ωB97M-V/SMD//B3LYP-D4 with no outer waters run on [Pb(C3H2O4)2(H2O)]2- in aqueous media, distorted seesaw, singlet, ligand bound by 3 carboxyl O; ligand, in any protonation state: malonate finished: smallest Pb–O_carboxyl WBI = 0.30, highest WBI among the bonds from Pb to the ligand's carboxyl O atoms = 0.34, Pb–O(H2O) WBI = 0.18